HSE06 hybrid DFT run on MgSn₄ZnO₆, neutral point defect v(Sn) (site 1 of 4) in a sheet, 36-atom simulation cell finished: calculated widest gap near the Fermi level = 1.608 eV, calculated gap between filled and empty levels = 1.532 eV, net spin moment of the cell = 2 μB
HSE06 hybrid DFT run on K₂Al₂O₃F₂ (C2/m), point defect P(O) (4-fold site), 1 out of 12 finished: calculated widest gap near the Fermi level = 2.060 eV, calculated gap between filled and empty levels = 2.060 eV, net spin moment of the cell = 1 μB, largest spin moment on one atom = 0.446 μB
HSE06 hybrid DFT run on Sc₂Zn₂O₅ (R3m), neutral point defect v(O) (site 1 of 5), 36-atom simulation cell finished: calculated widest gap near the Fermi level = 1.754 eV, calculated gap between filled and empty levels = 1.648 eV
HSE06 hybrid DFT run on Al₅As₂Sb₃ (R3m), neutral point defect v(Al) (site 5 of 5), 40-atom simulation cell (remark: doubtful: the moment doesn't fit the electron count, so bands are partly filled on this k-mesh) finished: calculated widest gap near the Fermi level = 0.401 eV, calculated gap between filled and empty levels = 0.000 eV, net spin moment of the cell = 1.5 μB, largest spin moment on one atom = 0.334 μB
HSE06 hybrid DFT run on In2Al2P3As (R3m), Ge substituting for As (next to 3 Al and 1 In), 1 in 6 finished: calculated widest gap near the Fermi level = 1.564 eV, calculated gap between filled and empty levels = 0.000 eV
DD-PBE0 run on KTlS₃ (Cc) finished: calculated widest gap near the Fermi level = 2.120 eV, calculated gap between filled and empty levels = 2.120 eV
DD-RSH-CAM run on BeZn₇Te₈ (Amm2) finished: calculated widest gap near the Fermi level = 2.765 eV, calculated gap between filled and empty levels = 2.765 eV
HSE06 hybrid DFT run on KPbIrH₆ (P3m1) finished: calculated widest gap near the Fermi level = 2.765 eV, calculated gap between filled and empty levels = 2.765 eV
r2SCAN meta-GGA run on Cd4Hg3Te7 (R3m) finished: calculated widest gap near the Fermi level = 0.218 eV, calculated gap between filled and empty levels = 0.218 eV
DFT (PBEsol) run on Bi₂Si₃O₉ (P6₃/m), point defect B(Si), 1 out of 6 finished: calculated widest gap near the Fermi level = 3.304 eV, calculated gap between filled and empty levels = 0.000 eV
revPBE0 run on lithium tetracyanoborate (LiBC₄N₄) (P4̄3m), point defect Al(B), 1 out of 4 finished: calculated widest gap near the Fermi level = 8.587 eV, calculated gap between filled and empty levels = 8.587 eV
revM06 run on Ga5P4Sb (I-4) finished: calculated widest gap near the Fermi level = 3.217 eV, calculated gap between filled and empty levels = 3.217 eV
RS-DDH run on ThZrTiO₆ (Cm) finished: calculated widest gap near the Fermi level = 5.509 eV, calculated gap between filled and empty levels = 5.509 eV
HSE06 hybrid DFT run on NaLi₂CrO₄ (I4̄2m) (remark: doubtful) finished: calculated widest gap near the Fermi level = 2.165 eV
HISS run on In₂CrMnO₆ (P1), point defect S(O) (site 4 of 6), 1 out of 18 finished: calculated widest gap near the Fermi level = 3.020 eV, calculated gap between filled and empty levels = 3.020 eV, net spin moment of the cell = 21 μB, largest spin moment on one atom = 3.528 μB
DSH run on pyrite-type SiN₂, point defect Rh(Si), 1 out of 16 finished: calculated widest gap near the Fermi level = 3.780 eV, calculated gap between filled and empty levels = 1.741 eV, net spin moment of the cell = 1 μB, largest spin moment on one atom = 0.589 μB